Computed values

- orthorhombic FeCo9 (Amm2, orthorhombic), under uniaxial strain of -1% in the [010] direction: GGA-PBE N(E) within ~0.2 eV of EF 0.933 states/eV per atom, spin polarization ratio near the Fermi energy -65.65 %, maximum site-projected spin moment 2.498 Bohr magnetons, ΔE vs. the undeformed cell 0.870 meV per atom, applied uniaxial stress (σ > 0 for tension) -2.576 GPa
- LiCu4PAs2 (P4/mmm): revTPSS N(E) within ~0.2 eV of EF 0.511 states/eV per atom
- orthorhombic GePbCSn (Pmm2, orthorhombic): optB88-vdW N(E) within ~0.2 eV of EF 0.364 states/eV per atom, avg. Fermi velocity vF 6.092 10⁵ m/s
- NiMoP2 (P63/mmc): GGA-PBEsol N(E) within ~0.2 eV of EF 0.309 states/eV per atom
- monoclinic TaNb4C5 (C2/m, monoclinic): GGA-PBE N(E) within ~0.2 eV of EF 0.347 states/eV per atom
- CoZnOS (P3m1), +2.4% biaxial strain in the (0001) plane, other dimensions held: GGA-PBE N(E) within ~0.2 eV of EF 0.187 states/eV per atom, avg. Fermi velocity vF 1.361 10⁵ m/s, spin polarization ratio near the Fermi energy -88.95 %, maximum site-projected spin moment 2.606 Bohr magnetons
- CdGeAs4P2 (P-6m2): GGA-PBEsol N(E) within ~0.2 eV of EF 0.338 states/eV per atom
- ScAl (Fd-3m): r²SCAN N(E) within ~0.2 eV of EF 1.117 states/eV per atom, avg. Fermi velocity vF 3.344 10⁵ m/s
- trigonal HfZrCN (P3m1, trigonal): r²SCAN N(E) within ~0.2 eV of EF 0.286 states/eV per atom, avg. Fermi velocity vF 5.551 10⁵ m/s
- L12 Fe3Ni, under uniaxial strain of -1% in the [001] direction: GGA-PBEsol N(E) within ~0.2 eV of EF 1.419 states/eV per atom, avg. Fermi velocity vF 2.583 10⁵ m/s, spin polarization ratio near the Fermi energy 16.56 %, maximum site-projected spin moment 1.813 Bohr magnetons, ΔE vs. the undeformed cell 0.447 meV per atom, applied uniaxial stress (σ > 0 for tension) -1.332 GPa
- monoclinic Sn5Ge3 (Cm, monoclinic), under uniaxial strain of +2% in the [010] direction: rSCAN N(E) within ~0.2 eV of EF 0.055 states/eV per atom
- rhombohedral ZrWSiN (R3m, rhombohedral), at a pressure of 10 GPa: revPBE N(E) within ~0.2 eV of EF 0.576 states/eV per atom, avg. Fermi velocity vF 3.794 10⁵ m/s